{"formula": "LiPd₂Zn intermetallic", "sg": "Fm3̄m, cubic", "case": "in the unit cell of LiPd₂Sn", "xc": "PBE", "mean distance to the closest neighbouring atom [Å]": 2.750, "average of the 8 shortest interatomic distances from the Zn site [Å]": 2.750}
{"formula": "Au2PdAg", "sg": "F-43m", "case": "on the lattice of Au2NiAg", "xc": "PBE", "mean distance to the closest neighbouring atom [Å]": 2.764, "average of the 8 shortest interatomic distances from the Pd site [Å]": 2.764}
{"formula": "scandium indium nitride Sc₆InN₇", "sg": "Immm, orthorhombic", "case": "+4.5% shear deformation between [100] and [001]", "xc": "LDA", "mean distance to the closest neighbouring atom [Å]": 2.169, "minimum first-shell distance around Sc [Å]": 2.142, "maximum distance from Sc to its first-shell neighbors [Å]": 2.312}
{"formula": "VAsBr", "case": "nanosheet, isotropic in-plane strain of +3%", "xc": "PBEsol", "mean distance to the closest neighbouring atom [Å]": 2.511, "geometric thickness (center to center of the outermost atoms) [Å]": 3.179, "minimum first-shell distance around As [Å]": 2.472, "maximum distance from As to its first-shell neighbors [Å]": 2.472}
{"formula": "LiAl₂ intermetallic", "sg": "Fm3̄m, cubic", "case": "in the unit cell of AuAl₂", "xc": "r²SCAN", "mean distance to the closest neighbouring atom [Å]": 2.600, "average of the 8 shortest interatomic distances from the Li site [Å]": 2.600}
{"formula": "MoW₃S₂Se₆", "case": "nanosheet, isotropic in-plane strain of -3%", "xc": "PBE", "mean distance to the closest neighbouring atom [Å]": 2.463, "geometric thickness (center to center of the outermost atoms) [Å]": 3.482, "minimum first-shell distance around Se [Å]": 2.522, "maximum distance from Se to its first-shell neighbors [Å]": 2.539}
{"formula": "Cd2MnZnTe4", "sg": "Cm", "case": "+3% uniaxial strain along [100], other dimensions held", "xc": "PBEsol", "mean distance to the closest neighbouring atom [Å]": 2.721, "minimum first-shell distance around Mn [Å]": 2.708, "maximum distance from Mn to its first-shell neighbors [Å]": 2.746}
{"formula": "Ru₂IrAg intermetallic", "sg": "Pmm2, orthorhombic", "case": "(001) biaxial strain, ε∥ = +1%, ε⊥ = 0", "xc": "PBEsol", "mean distance to the closest neighbouring atom [Å]": 2.646, "minimum first-shell distance around Ru [Å]": 2.586, "maximum distance from Ru to its first-shell neighbors [Å]": 3.001}